Q: What does r²SCAN give for sulfur trapped by the titanium vacancy in titanium(III) nitride (Fm-3m) (S uptake from H2S with H2 evolution, at a site bordered by 2 N, counting the cost of creating the vacancy by moving one Ti to its elemental phase) (remark: not checked against measurements)?
A: The solution energy (without zero-point energy) is 8.50 eV and the solution energy (with zero-point energy) is 8.43 eV.

Task: estimate the rev-vdW-DF2 on r²SCAN+rVV10 geometries result for one CH4 molecule in hydrogenated amorphous silicon carbon nitride (SiCN:H) with 39 at.% H (model composition Si36N22C28H54) (deepest energy well in a single cell, centered 2.88 Å from the closest atom of the undisturbed matrix, with a closest H–H contact of 2.37 Å) (remark: not checked against measurements; the glass is a bond-switching model).
Answer: solution energy (from the free gas, negative if bound) -0.38 eV

Q: What does r²SCAN+rVV10 give for one H2O molecule in amorphous organosilicate dielectric (SiCOH) averaging 0.33 methyl groups per silicon atom (simulated as Si30C10O55H30) (site of lowest insertion energy in one supercell, nearest atom of the unperturbed glass 2.68 Å from its center, tightest contact H–O 2.14 Å) (remark: not checked against measurements; the glass is a bond-switching model)?
A: The solution energy (from the free gas, negative if bound) is -0.50 eV and the zero-point correction to the solution energy is 0.07 eV.

Q: What does r²SCAN give for Al on Ti's site in Ti2CN (I41/amd) (an ordered alloy) (remark: not checked against measurements)?
A: The solution energy (against bulk Al and bulk Ti) is 2.25 eV.